| crystal | symmetry | case | method | remark | result |
|---|---|---|---|---|---|
| Fe3Co2Pt3Ni4 | Pm | - | GGA-PBEsol | - | lattice parameter along the a axis 5.162 angstrom; b lattice parameter 3.600 angstrom; lattice parameter c 8.141 angstrom |
| 1T'-TaTe2 | C2/m | La substituting for Ta (site 1 of 2), 1 in 9 | r²SCAN+D3(BJ) | - | lattice parameter along the a axis 15.02 angstrom; b lattice parameter 3.807 angstrom; lattice parameter c 9.378 angstrom; ⟨dNN⟩ (dopant site, 6-fold coordination) 3.039 angstrom; ΔV_atom/V_atom 5.951 % |
| orthorhombic Al12CoMn | Amm2, #38 | - | r²SCAN | - | lattice parameter along the a axis 8.681 angstrom; b lattice parameter 7.402 angstrom; lattice parameter c 6.436 angstrom |
| HFeO2 | P1 | - | r²SCAN+rVV10 | - | lattice parameter along the a axis 3.081 angstrom; b lattice parameter 3.814 angstrom; lattice parameter c 6.384 angstrom |
| monoclinic CsKMgPb | P21/m, #11 | - | r²SCAN | - | lattice parameter along the a axis 7.135 angstrom; b lattice parameter 6.664 angstrom; lattice parameter c 7.759 angstrom |
| triclinic Ga2MnS2Se2 | P1, #1 | Sn at the Ga position (Sn_Ga) (site 2 of 2), 1/10 substitution | r²SCAN | - | lattice parameter along the a axis 5.610 angstrom; b lattice parameter 5.646 angstrom; lattice parameter c 6.594 angstrom; ⟨dNN⟩ (dopant site, 4-fold coordination) 2.631 angstrom; ΔV_atom/V_atom 2.325 % |
| rhombohedral AuInPtSr | R3m, #160 | Sn at the In position (Sn_In), 1/8 substitution | r²SCAN | - | lattice parameter along the a axis 4.673 angstrom; lattice parameter c 15.66 angstrom; ⟨dNN⟩ (dopant site, 6-fold coordination) 2.776 angstrom; ΔV_atom/V_atom 0.115 % |
| AlCV2 MAX phase | - | Hf at the vanadium position (Hf_V), 1/16 substitution | r²SCAN | - | lattice parameter along the a axis 2.906 angstrom; lattice parameter c 13.23 angstrom; ⟨dNN⟩ (dopant site, 3-fold coordination) 2.170 angstrom; ΔV_atom/V_atom 2.460 % |
| trigonal NbS5Te3W3 | P3m1, #156 | - | r²SCAN+rVV10 | - | lattice parameter along the a axis 3.340 angstrom; lattice parameter c 26.05 angstrom |
| rhombohedral NbO12Sc6 | R-3, #148 | - | r²SCAN | - | lattice parameter along the a axis 9.281 angstrom; lattice parameter c 8.729 angstrom |
| monoclinic CdCu2SSe3Si | Cm, #8 | Te at the S position (Te_S), 1/4 substitution | r²SCAN | - | lattice parameter along the a axis 8.072 angstrom; b lattice parameter 8.082 angstrom; lattice parameter c 6.739 angstrom; ⟨dNN⟩ (dopant site, 3-fold coordination) 2.518 angstrom; ΔV_atom/V_atom 2.491 % |
| Y4GaTeSe2 | P2/m | - | r²SCAN | - | lattice parameter along the a axis 7.250 angstrom; b lattice parameter 4.131 angstrom; lattice parameter c 7.347 angstrom |
| rock-salt CrN | Fm-3m | Ge substituting for Cr, 1 in 16 | r²SCAN | not the ground state | lattice parameter along the a axis 4.186 angstrom; ⟨dNN⟩ (dopant site, 6-fold coordination) 2.043 angstrom; ΔV_atom/V_atom 0.249 % |
| InGa5N5Sb | P3m1 | - | r²SCAN | - | lattice parameter along the a axis 3.231 angstrom; lattice parameter c 19.95 angstrom |
| monoclinic Mg2Pd3Sb | C2/m, #12 | - | r²SCAN | - | lattice parameter along the a axis 7.866 angstrom; b lattice parameter 4.562 angstrom; lattice parameter c 5.538 angstrom; ρ 8.184 g/cc; average nearest-neighbour interatomic distance 2.737 angstrom; mean bond length at the Sb site for 8-fold coordination 2.784 angstrom |
| monoclinic ordered Ta0.5Nb0.5P | C2, #5 | Ti at the Nb position (Ti_Nb) (site 1 of 2), 16.7% Ti substitution | r²SCAN | - | lattice parameter along the a axis 4.707 angstrom; b lattice parameter 11.42 angstrom; lattice parameter c 7.435 angstrom; ⟨dNN⟩ (dopant site, 6-fold coordination) 2.520 angstrom; ΔV_atom/V_atom -0.214 % |
| chalcopyrite AgInTe2 | - | Cu at the In position (Cu_In), 1/8 substitution | r²SCAN | - | lattice parameter along the a axis 6.431 angstrom; lattice parameter c 12.84 angstrom; ⟨dNN⟩ (dopant site, 4-fold coordination) 2.576 angstrom; ΔV_atom/V_atom -2.712 % |
| monoclinic BrI2PZn3 | Pm, #6 | Ge at the P position (Ge_P), 1/4 substitution | r²SCAN | - | lattice parameter along the a axis 6.966 angstrom; b lattice parameter 4.035 angstrom; lattice parameter c 7.199 angstrom; ⟨dNN⟩ (dopant site, 4-fold coordination) 2.409 angstrom; ΔV_atom/V_atom 1.215 % |
| rhombohedral La3O6Y | R-3, #148 | Lu at the La position (Lu_La), 1/12 substitution | r²SCAN | - | lattice parameter along the a axis 10.09 angstrom; lattice parameter c 11.72 angstrom; ⟨dNN⟩ (dopant site, 6-fold coordination) 2.298 angstrom; ΔV_atom/V_atom -1.695 % |
| Ca3BSbO3 | P63/mmc | - | r²SCAN | - | lattice parameter along the a axis 5.132 angstrom; lattice parameter c 12.78 angstrom |
| beta-GaS | P63/mmc | Pb substituting for S, 1 in 16 | r²SCAN+D3(BJ) | - | lattice parameter along the a axis 3.572 angstrom; lattice parameter c 16.19 angstrom; ⟨dNN⟩ (dopant site, 3-fold coordination) 2.871 angstrom; ΔV_atom/V_atom 4.258 % |
| rhombohedral Ga4Ir2RuSr | R-3m, #166 | Co at the Ru position (Co_Ru), 1/4 substitution | r²SCAN | - | lattice parameter along the a axis 4.208 angstrom; lattice parameter c 27.49 angstrom; ⟨dNN⟩ (dopant site, 8-fold coordination) 2.536 angstrom; ΔV_atom/V_atom -0.629 % |
| monoclinic Hf2S3Se5Zr2 | Pm, #6 | Ti at the Zr position (Ti_Zr) (next to 1 S and 5 Se), 1/4 substitution | r²SCAN+D3(BJ) | - | lattice parameter along the a axis 6.400 angstrom; b lattice parameter 3.696 angstrom; lattice parameter c 12.12 angstrom; ⟨dNN⟩ (dopant site, 6-fold coordination) 2.560 angstrom; ΔV_atom/V_atom -1.836 % |
| Ga3AlN3P | R3m | C substituting for N, 1 in 12 | r²SCAN | - | lattice parameter along the a axis 6.689 angstrom; lattice parameter c 8.275 angstrom; ⟨dNN⟩ (dopant site, 4-fold coordination) 2.048 angstrom; ΔV_atom/V_atom 0.609 % |
| orthorhombic AlAs7Ga6 | Imm2, #44 | Ge at the As position (Ge_As) (site 2 of 4), 1/14 substitution | r²SCAN | - | lattice parameter along the a axis 3.998 angstrom; b lattice parameter 28.16 angstrom; lattice parameter c 5.674 angstrom; ⟨dNN⟩ (dopant site, 4-fold coordination) 2.433 angstrom; ΔV_atom/V_atom 0.186 % |
| orthorhombic NbRh2Ru4Ta | Pmm2, #25 | - | r²SCAN | - | lattice parameter along the a axis 3.875 angstrom; b lattice parameter 3.881 angstrom; lattice parameter c 7.702 angstrom |
| tetragonal Co14FeGe | P4/mmm, #123 | - | GGA-PBEsol | - | lattice parameter along the a axis 4.916 angstrom; lattice parameter c 7.001 angstrom |
| cubic perovskite SrFeO3 | Pm-3m | Al substituting for Fe, 1 in 8 | r²SCAN | - | lattice parameter along the a axis 3.815 angstrom; ⟨dNN⟩ (dopant site, 6-fold coordination) 1.932 angstrom; ΔV_atom/V_atom -0.877 % |
| Hf2Ge | I4/mcm | Ta substituting for Hf, 1 in 16 | r²SCAN | - | lattice parameter along the a axis 6.572 angstrom; lattice parameter c 5.277 angstrom; ⟨dNN⟩ (dopant site, 15-fold coordination) 3.177 angstrom; ΔV_atom/V_atom -1.023 % |
| triclinic AgAsSe4Tl2 | P1, #1 | - | r²SCAN | - | lattice parameter along the a axis 6.533 angstrom; b lattice parameter 6.588 angstrom; lattice parameter c 6.700 angstrom |
| Mg2C | Fm-3m | Rh substituting for Mg, 6.25% Rh | r²SCAN | - | lattice parameter along the a axis 5.441 angstrom; ⟨dNN⟩ (dopant site, 4-fold coordination) 2.259 angstrom; ΔV_atom/V_atom 0.742 % |
| rhombohedral Cr3NPd | R-3m, #166 | Sn at the Pd position (Sn_Pd), 1/7 substitution | GGA-PBEsol | not the ground state; doubtful | lattice parameter along the a axis 5.370 angstrom; lattice parameter c 6.585 angstrom; ⟨dNN⟩ (dopant site, 12-fold coordination) 2.766 angstrom; ΔV_atom/V_atom 1.000 % |